Calculated properties

low-density amorphous structure of InGaZnO4 at 5.53 grams per cubic centimetre, Zn atom (bonded to 6 O; to 4 O without the defect; 3.44 Å from the defect) at an O vacancy (charge +2; the missing O was bonded to 1 In and 3 Zn; nearest metals Zn at 2.1 Å, In at 2.2 Å, Zn at 2.7 Å, Zn at 2.8 Å and Ga at 3.3 Å) | DFT-r2SCAN (remark: not checked against measurements; a learned potential made the glass; without the cell's charged background, about 0.2 eV higher per unit of positive charge; with the core hole its sign may differ) | Zn 1s XPS binding energy shift (initial-state approximation) referenced to the mean of all Zn sites in the defect-free film -0.19 eV | Zn 1s BE shift (initial state only, same atom, defective minus pristine) -0.03 eV
monoclinic HfO2 (space group P21/c), interstitial H next to interstitial N, in its lowest form at each charge | DFT-HSE06 (remark: not checked against measurements) | change in defect formation energy at -1.5% volumetric strain under hydrostatic deformation, charge state 0 52 meV | change in defect formation energy at +1.5% volumetric strain under hydrostatic deformation, charge state 0 -59 meV | strain-induced shift in formation energy under -2% in-plane biaxial strain on (001), charge state q = 0 212 meV | strain-induced shift in formation energy under +2% in-plane biaxial strain on (001), charge state q = 0 -158 meV | change in defect formation energy at -1% strain under uniaxial stress along [100], charge state 0 -26 meV | change in defect formation energy at +1% strain under uniaxial stress along [100], charge state 0 28 meV
methylated a-SiO2 (SiOCH model) with 2.8 Si-CH3 and 1.4 OH per nm², trimethylaluminium adsorbed, 1.45 nm² cell | transition-state theory on r²SCAN+rVV10 (remark: not checked against measurements; one patch of a glass that a learned potential made; the slab may have a lower form) | Arrhenius E_des for intact molecular desorption at 250 °C 0.90 eV | log10 A (s⁻¹), molecular desorption, 250 °C 17.9 | 150 °C rate constant for desorption as the intact molecule, as log10(k/s⁻¹) 7.1 | 250 °C rate constant for desorption as the intact molecule, as log10(k/s⁻¹) 9.2 | 350 °C rate constant for desorption as the intact molecule, as log10(k/s⁻¹) 10.6 | 450 °C rate constant for desorption as the intact molecule, as log10(k/s⁻¹) 11.6
Zn at the Σ17 (410)[001] symmetric tilt grain boundary in fcc Cu, 1.26 solute atoms per nm² | DFT-PBEsol (remark: the same calculation in r2SCAN missed its lab check) | min. E_seg, E(most stable segregation site) − E(most stable site in bulk Cu) -0.21 eV
Ru(0001) with 1.0 F/nm² on the terrace, etch step *RuO3 + *F → RuO3F(g) (the Ru is an adatom, and takes F from the terrace), 1.01 nm² cell | rev-vdW-DF2//r²SCAN+rVV10 (remark: not checked against measurements; a structure isn't fully relaxed; other bonds change too; the open-shell product is less sure) | E_des (from the most stable adsorbed form found) 5.09 eV
1:1 complex formation in water (SbF(OH)2(H2O) + HF ⇄ SbF2(OH)(H2O)2) | DLPNO-CCSD(T)/CBS//B3LYP-D4 plus ωB97M-V/SMD solvation with no outer waters (remark: not checked against measurements, and ωB97M-V/SMD's mean absolute error on binding constants is 8.1 log units) | log_10 K (25 °C) 2.7
pristine β-Si3N4(0001), etch step *NH2 + *NH → *N + NH3(g) (NH3 forming from NH2 and a neighbouring NH; once the site has reacted with 3 HCl), 1.50 nm² cell | transition-state theory on HSE06-D3(BJ)//r²SCAN+rVV10 (remark: not checked against measurements; the initial surface may have a lower form; the products lie above the transition state; the surface is metastable, as it has a lower form) | log10 of the barrier-crossing rate constant in s⁻¹ at 25 °C -3.4 | log10 of the barrier-crossing rate constant in s⁻¹ at 250 °C 3.8 | log10 of the barrier-crossing rate constant in s⁻¹ at 600 °C 7.6
gas-phase ion-pair formation e⁻ + Si(OMe)3(OiPr) → Si(OMe)3⁻ + OiPr⁺ (rearranged) + e⁻ | PBE0-D3(BJ)//ωB97X-D3(BJ) (remark: not checked against measurements) | thermochemical threshold at 0 K 9.47 eV
3C-SiC (space group F-43m), Cr on Si's site, in its lowest form at each charge | DFT-r2SCAN (remark: not checked against measurements) | relaxation volume (charge state +1, electron reservoir at the VBM) 1.3 Å³ | relaxation volume for q = +1, EF at the CBM 0.9 Å³ | biaxial strain coefficient of the defect formation energy ((001) plane, tensile positive), lowest value over all orientations, charge state +1, Fermi energy at the valence-band edge -31 meV/% | biaxial strain coefficient of the defect formation energy ((001) plane, tensile positive), highest value over all orientations, charge state +1, Fermi energy at the valence-band edge -12 meV/% | lowest slope of formation energy vs. tensile strain among defect orientations, uniaxial stress along [110], charge +1, Fermi level at the valence band maximum -17 meV/% | max ∂E_form/∂ε for [110] uniaxial stress, tension positive, maximum taken over orientations, charge state q = +1, εF = VBM -6 meV/%